DFT results

Compound & Space group & System & Functional & Result \\
\hline
MgHgGe2As4 & I-4 & -1.2% uniaxial strain along [001] & DFT (r2SCAN) & total energy per atom referenced to zero strain 0.517 meV per atom; σ_uniaxial (tensile > 0) -0.543 GPa \\
Cu2ZnSiS2Te2 & C2 & -1.5% biaxial strain in the (001) plane & DFT (r2SCAN) & total energy per atom referenced to zero strain 3.420 meV per atom; half-trace of the in-plane stress tensor (compression negative) -1.695 GPa \\
Cu2Al2SeSTe2 & C2 & -1.5% uniaxial strain along [010] & DFT-PBEsol & total energy per atom referenced to zero strain 0.755 meV per atom; σ_uniaxial (tensile > 0) -0.688 GPa \\
Ba4PBiO & I4mm, no. 107 & +0.75% shear strain between [100] and [001] & vdW-DF-cx & total energy per atom referenced to zero strain 0.093 meV per atom; σ_shear 0.116 GPa \\